[r2SCAN] InGaZnO₄ (amorphous), O atom (neighbours Zn at 1.94 Å (which has 4 O), Zn at 2.04 Å (4 O), In at 2.16 Å (5 O), In at 2.17 Å (6 O); 3.98 Å from the defect) at an O vacancy (charge 0; the missing O was bonded to 1 In, 1 Ga and 1 Zn; nearest metals Zn at 1.6 Å, Ga at 1.9 Å, In at 1.9 Å, Ga at 2.6 Å and Ga at 3.0 Å) (remark: such values missed their lab check; a learned potential made the glass): C_Q (e²qQ/h) of ¹⁷O = -2.80 MHz, EFG asymmetry parameter η = 0.12